Computed values

Q: What does HSE06 hybrid DFT give for a Si vacancy near the interface of Hf0.5Zr0.5O2/SiO2 on Si(001) (7.2 Å into the Si from interface 1, the upper (001) face of Si against SiO2, at a site bonded to 4 Si) (remark: one site in one model)?
A: The net spin magnetic moment in charge state 0 is 0.00 Bohr magnetons and the closest Si–Si distance across the vacancy at charge 0 is 2.97 Å.

Q: What does r2SCAN+rVV10 give for a Si atom (in H5Si2; bonded to 3 H and Si) of reacted Si2H6 (split into H5Si2 (on O) and H (on Ga)) on bare β-Ga<sub>2</sub>O<sub>3</sub> (010) surface (coverage 0.73 × 10¹⁴ cm⁻²) (remark: the surface is metastable, as it has a lower form; other products may be lower)?
A: The smallest bond length d(Si–H) is 1.48 Å, the longest Si-H bond distance is 1.53 Å, the d_Si-Si is 2.34 Å and the height along the surface normal, measured from the adsorbate-free slab's topmost heavy atom is 2.4 Å.

Q: What does DD-PBE0 give for an interstitial O<sub>2</sub> in amorphous InGaZnO_x (In:Ga:Zn = 3:1:1) (relative to O<sub>2</sub> gas with E<sub>F</sub> at the conduction band minimum, for a void-adjacent site whose q = 0 configuration is triplet O<sub>2</sub> with neither O metal-bound) (remark: a learned potential made the glass; not checked against measurements, and a related check on crystals missed; without dispersion; one site in one model; includes a lasting rearrangement of the glass)?
A: The E<sub>f</sub> (q = -2) is -0.55 eV.

Task: estimate the harmonic transition-state theory on r2SCAN+rVV10//rev-vdW-DF2 result for H transfer to the surface (SiH<sub>3</sub>CH<sub>3</sub>* → SiH<sub>2</sub>CH<sub>3</sub>* + H*) on the Si-terminated (112) slab of tetragonal MoSi<sub>2</sub> with a preadsorbed Br layer of 6.5 atoms nm⁻² (lateral cell area: 1.24 nm²) (remark: the same calculation in rev-vdW-DF2 missed its lab check on clean surfaces' barriers; the surface itself rearranges; the layer rearranges into a higher form than its reference, and a lower one may exist; the layer has a lower arrangement that the search missed).
Answer: log₁₀(k_−1/s⁻¹), reverse step, per site with θ = 1 for each reacting adsorbate, T = 300 °C 1.4

Task: estimate the r2SCAN meta-GGA result for a fluorine dopant on an oxygen site in hexagonal lanthanum oxide (space group P-3m1, No. 164) (O site surrounded by 6 La atoms averaging 2.73 Å away, m<sub>tot</sub>(q = 0) = 1 μB, m<sub>tot</sub>(q = -1) = 0 μB, q = -1 not in its ground-state configuration) (remark: one charge would lose its carrier to a band; such barriers missed their lab check, and real ones can be far lower).
Answer: ΔE<sub>b</sub> for electron capture, q = 0 (classical, from potential energy curves along the configuration coordinate) 0.13 eV

Q: What does PBEsol on rescaled r2SCAN geometries give for N trapped at a vacancy of Si in trimolybdenum silicide (Mo<sub>3</sub>Si) (space group Pm-3n, No. 223) (N with 4 Mo neighbours, one Mo atom relocated onto the Si sublattice, energy includes vacancy creation, N sourced from NH<sub>3</sub> with H<sub>2</sub> evolved, removed Si to its pure element) (remark: not checked against measurements)?
A: The solution energy without ZPE correction is 5.10 eV and the ZPE-corrected solution energy (ZPE from r2SCAN) is 4.69 eV.

Task: estimate the RPBE on r2SCAN geometries result for Pt interstitial in a-Zr<sub>41</sub>Si<sub>11</sub>N<sub>48</sub> (largest-void insertion with ionic relaxation, mean of the per-site values) (remark: the same calculation in r2SCAN missed its lab check; a learned potential made the glass; single hops understate the barrier to diffusion).
Answer: minimum single-hop barrier 0.95 eV and saddle-point solution energy of the lowest-barrier hop vs. bulk Pt 0.50 eV

Task: estimate the RPBE//rev-vdW-DF2 result for Ir(hfac)(CO)<sub>2</sub>(ads) → Ir(hfac)(CO)(ads) + CO(ads) on Ir(111) bearing 7.4 Si atoms per square nanometre (1.61 nm² cell, hfac: hexafluoroacetylacetonate) (remark: the surface itself rearranges; the barrier may be too high, as the path starts above the reactants' lowest state).
Answer: forward activation barrier from the adsorbed reactant 1.49 eV

Task: estimate the HSE06 ΔSCF on r2SCAN+rVV10 geometries result for a surface O atom (bonded to 3 Hf, and to Hf of the adsorbate; 1.2 Å below the adsorbate-free surface's top heavy atom) beside reacted HfCl4 (split into Cl3Hf (on Hf and O) and Cl (on Hf)) on bare a-HfO<sub>2</sub> (coverage 0.84 × 10¹⁴ cm⁻²) (remark: its lab check passed, but had no case like this; one small patch, and a learned potential made the glass; other products may be lower).
Answer: binding energy E<sub>b</sub> of the oxygen 1s level with respect to the vacuum level of the surface without adsorbates (calibrated to one measured line) 536.04 eV and O 1s BE shift from the substrate signal 0.42 eV

Q: What does PBEsol on r2SCAN geometries give for one impact of a neutral 25 eV Ar atom on (0001) face of α-quartz SiO<sub>2</sub> bearing 9.7 geminal Si–OH per nm², after 5.6 HCl per nm² were added (at the instant of maximum force on the projectile, normal incidence onto a 0 K slab, aimed 0.1 Å from the highest Si, flight line 1.22 Å from Cl (0.6 Å above the top) and 0.10 Å from Si (1.1 Å below the top)) (remark: not checked against measurements; one trajectory, not a mean)?
A: The potential energy relative to the slab at rest and the projectile at infinity is 7.06 eV.

Q: What does binary-encounter-Bethe (BEB) theory on G0W0 levels//ωB97X-D3(BJ) give for gaseous SnMeF2 (name: difluoro(methyl)tin) (remark: not checked against measurements)?
A: The electron-impact TICS at 10 eV is 0.0295 Å², the electron-impact TICS at 12 eV is 0.185 Å², the electron-impact TICS at 15 eV is 0.687 Å², the electron-impact TICS at 20 eV is 2.57 Å², the electron-impact TICS at 30 eV is 5.44 Å² and the electron-impact TICS at 50 eV is 8.02 Å².

Q: What does r2SCAN with semicore states give for a Zn atom (bonded to 5 O at 1.94 to 2.16 Å) in amorphous In-Zn oxide (In:Zn = 2:1) (defect-free, quenched sample 3) (remark: such values missed their lab check; a learned potential made the glass)?
A: The ⁶⁷Zn NQCC (C_Q) is -18.2 MHz.

Task: estimate the DLPNO-CCSD(T)/CBS//B3LYP-D4 plus ωB97M-V/SMD solvation result for the oxidation reaction between H<sub>2</sub>O<sub>2</sub>(aq) and the silicon-carbon bond of Si(OH)<sub>2</sub>F-CH<sub>3</sub> (cluster representation of a low-permittivity organosilicate) (stepwise oxidative pathway, 1 M etchant, 3 added explicit waters) (remark: this method missed its lab check; the change with temperature is unreliable).
Answer: decadic logarithm of the Eyring–Polanyi rate per bond in s⁻¹ at 80 °C with etchant at 1 mol dm⁻³ -12.2

Q: What does r2SCAN+rVV10 on rescaled rev-vdW-DF2 geometries give for H substituting for one Pd atom in the first layer of the Pd(100) surface (including vacancy formation, with H sitting at the side of the vacancy) (remark: the same calculation in rev-vdW-DF2 missed its lab check on pure metals)?
A: The E<sub>sub</sub>(H_Pd), references ½ H<sub>2</sub> gas and solid Pd is 0.12 eV and the energy of segregation from the corresponding site 3.9 Å deep to this site (negative if favorable) is -0.77 eV.

Q: What does r2SCAN meta-GGA give for vacancy-mediated gallium diffusion in molybdenum mononitride (MoN) (space group Pnma, No. 62) (substituting for Mo, with an Mo vacancy partner, cell setting b < c < a) (remark: a structure wasn't relaxed in its final electronic state)?
A: The Bader charge on Ga in the most stable configuration is 1.62 e, the μ(Ga) in the lowest-energy state is 0 Bohr magnetons, the relaxation volume Ω<sub>rel</sub> of the lowest-energy state is -1.5 Å3 and the d<sub>min</sub>(Ga-N) in the lowest-energy configuration is 1.82 Å.

Task: estimate the r2SCAN meta-GGA result for a cadmium dopant on a lithium site in ferroelectric lithium tantalate (remark: this charge state isn't settled).
Answer: shortest Cd–O bond length, q = 0 2.14 Å and Cd off-site displacement, q = 0 0.20 Å

Q: What does HSE06 hybrid DFT give for interstitial sulfur in indium phosphide (InP) (in the energetically most favorable arrangement on its migration route) (remark: the same calculation in r2SCAN missed its lab check)?
A: The lowest principal elastic dipole moment at charge 0 (positive sign: defect expands the lattice) is 5.0 eV, the middle principal value of the elastic dipole tensor P<sub>ij</sub> at q = 0 (positive = expands the crystal) is 5.2 eV and the largest eigenvalue of the defect force-dipole tensor at charge 0 (positive when the defect expands the lattice) is 18.2 eV.

Q: What does RPBE//rev-vdW-DF2 give for the reaction SiH3CH3* → SiH2CH3* + H* on Si-terminated IrSi(011) (axes b < a < c) precovered with 8.9 CH3 per nm² (lateral cell area: 1.57 nm²) (remark: the layer rearranges into a lower form than its reference; the layer has a lower arrangement that the search missed; counts from the reactant's rearranged layer; the top may be too high, as its layer is in a higher form than the reactant's; the reactant is unbound in this method, so this means little)?
A: The forward activation barrier from the adsorbed reactant is 2.97 eV.

Q: What does optB88-vdW//rev-vdW-DF2 give for adsorbed HCOOH → adsorbed HCOO + adsorbed H on Ru(0001) bearing 3.1 Me-amd ligands per nm² (1.59 nm² cell, Me-amd: N,N'-dimethylacetamidinate) (remark: not checked against measurements)?
A: The reaction energy at infinite separation of the adsorbed species is -0.95 eV.

Q: What does r2SCAN+rVV10 give for O<sub>3</sub> adsorption on fluorinated bixbyite Y<sub>2</sub>O<sub>3</sub>(111), F coverage 9.3 nm⁻² (molecular adsorbate, areal density 0.52 nm⁻²) (remark: the gap nearly closes, so it's sensitive to the cell and method; one of several forms of this termination)?
A: The Bader charge on the adsorbate (net, positive for electron loss) is -0.45 e, the vacuum energy level shift on adsorption is 0.51 eV and the adsorbate magnetic moment, Hirshfeld spin analysis, magnitude is 0.51 Bohr magnetons.

Task: estimate the HSE06 on r2SCAN geometries result for a Ga atom (bonded to 4 O; 3.81 Å from the defect) at an O vacancy holding one H (charge -1; as H on metal; the missing O was bonded to 2 In, 1 Ga and 1 Zn; nearest metals Zn at 1.9 Å, In at 2.3 Å, In at 2.3 Å, Ga at 2.5 Å and In at 3.4 Å) in amorphous InGaZnO_x (In/Ga/Zn molar ratio 1/2/1) (remark: such values missed their lab check; a learned potential made the glass; it may ionize in a larger cell; metals trap two of the electrons, and in HSE06 such forms are almost never as stable as charge +1).
Answer: NQCC C_Q for Ga-71 13.2 MHz

Task: estimate the optB88-vdW//rev-vdW-DF2 result for the reaction Rh(cod)(Cp)* → Rh(cyclo[CH2CH2CHCHCH2CHCHCH])(Cp)* + H* on Rh(211) precovered with 1.1 (Cp) per nm² (1.78 nm² cell, cod: 1,5-cyclooctadiene) (remark: the same calculation in rev-vdW-DF2 missed its lab check on clean surfaces' barriers).
Answer: transition-state level on the energy profile, with the gas-phase reactant as zero -1.78 eV and transition-state energy relative to that on the clean surface, both referenced to the gas phase 0.78 eV

Task: estimate the optB86b-vdW on r2SCAN geometries result for dissolved Cr in Al<sub>3</sub>Ni<sub>2</sub> (space group P-3m1, No. 164) (rich limits from the elemental reference phases or the onset of spontaneous vacancy formation, neglecting secondary compound phases) (remark: the same calculation in r2SCAN missed its lab check; this route is in doubt).
Answer: activation energy for Ni-vacancy-mediated diffusion at equilibrium under Ni-rich conditions, referenced to the most stable site 5.46 eV, equilibrium activation energy Q for diffusion via Al vacancies in the Ni-rich limit, measured from its lowest-energy site 2.48 eV, equilibrium activation energy Q for diffusion via Ni vacancies in the Al-rich limit, measured from its lowest-energy site 2.43 eV and activation energy for Al-vacancy-mediated diffusion at equilibrium under Al-rich conditions, referenced to the most stable site 4.60 eV

Task: estimate the r2SCAN+rVV10 result for the reaction O-H* + InMe3 → O-InMe2* + CH4 (first ligand exchange) on hydroxylated monoclinic ZrO2(001), with 7.5 bridging OH per nm² (1.07 nm² cell).
Answer: d_In–O (newly formed bond, final state) 2.15 Å

Task: estimate the RPBE//r2SCAN+rVV10 result for the etch step (*Ge)2(*GeH)Ge(OH) + H2O(g) + H2O(g) → (*Ge)2Ge(OH)2 + *GeH2 + H2O(g) (H2O breaking the Ge-Ge dimer bond, with a second H2O as the proton's relay) on Ge(100)-(2×1), with one H on each dimer atom (1.28 nm² cell) (remark: r2SCAN+rVV10 missed its lab check on barriers).
Answer: intrinsic activation barrier (referenced to the adsorbed reactants) 1.44 eV, transition-state energy relative to the separated reactants 1.13 eV and energy barrier for the back reaction from the adsorbed product complex 0.83 eV

Task: estimate the r2SCAN meta-GGA result for cleavage through a sheet of Ca on Al sites in the (01-12) plane of alumina (Al<sub>2</sub>O<sub>3</sub>) (space group R-3c, No. 167) (corundum-type structure, 2.05 Ca per nm² or 1 per 2 primitive cells of the plane, neutral cell, cut between atomic planes 1.35 Å apart, with O outermost on both sides).
Answer: maximum local magnetic moment at a rigid opening of 2.2 Å 0.32 Bohr magnetons and maximum local magnetic moment at large rigid separation 0.31 Bohr magnetons

Q: What does harmonic transition-state theory on r2SCAN+rVV10//rev-vdW-DF2 give for the dissociation of adsorbed RuH<sub>2</sub>(PF<sub>3</sub>)<sub>2</sub> into adsorbed RuH(PF<sub>3</sub>)<sub>2</sub> and H on the Al/Ru-terminated RuAl(110) surface (remark: the same calculation in rev-vdW-DF2 missed its lab check on barriers; the slab's lower magnetic state isn't used)?
A: The log₁₀(k_−1/s⁻¹), reverse step, per site with θ = 1 for each reacting adsorbate, T = 300 °C is 9.2.

Q: What does LAK on r2SCAN geometries give for anatase TiO2 (I41/amd) with F on 1.56% of the O sites (9.1×10²⁰ cm⁻³) (periodic array of neutral dopants, at the undoped r2SCAN lattice, no spin-orbit coupling) (remark: the same calculation in HSE06 missed its lab check)?
A: The calculated E<sub>g</sub>(charged) − E<sub>g</sub>(neutral) for the undoped host with as many extra electrons in jellium is 0.041 eV, the electron optical effective mass (undoped host, same electron concentration, jellium background) is 0.906 m_e and the unscreened plasma frequency of the undoped host with the same number of electrons in a jellium background is 1.18 eV.

Q: What does LAK ΔSCF on r2SCAN geometries give for an O atom (neighbours Zn at 2.00 Å (which has 4 O), In at 2.03 Å (5 O), In at 2.23 Å (6 O), In at 2.39 Å (6 O); 2.11 Å from the defect) at an O vacancy (charge +2; the missing O was bonded to 4 In; nearest metals In at 1.8 Å, In at 2.4 Å, In at 2.9 Å, In at 3.0 Å and Zn at 3.2 Å) in amorphous indium zinc oxide with an atomic In:Zn ratio of 5:1 (remark: not checked against measurements; a learned potential made the glass; without the cell's charged background, about 0.2 eV higher per unit of positive charge)?
A: The O 1s chemical shift in binding energy, referenced to the average of all O sites in the defect-free film is 0.30 eV.

Task: estimate the r2SCAN with HSE06 band edges result for an iridium dopant on a magnesium site in ordered Mg<sub>0.5</sub>Zn<sub>0.5</sub>O (space group Pmc2<sub>1</sub>, No. 26) (ordered structure, atoms exchanged with the bulk elements) (remark: not checked against measurements).
Answer: midgap formation energy 7.45 eV and most stable charge state with the Fermi level at midgap 1 e

Task: estimate the r2SCAN meta-GGA result for a manganese dopant on a tantalum site in tantalum nitride (TaN) (space group P-6m2, No. 187) (remark: not checked against measurements).
Answer: solution energy of Mn relative to bulk Mn and bulk Ta 1.97 eV

Q: What does r2SCAN on HSE06 geometries give for Mg on C's site next to Si on C's site in C (space group Fd-3m) (charge -1, spin 1/2, about Cs symmetry, nucleus: Si with 4 C at 1.83 to 1.94 Å and 1 Mg at 2.22 Å, part of the defect, 1.94 Å from the atom with the most spin)?
A: The net spin within the atom's Voronoi cell is 0.015 electrons.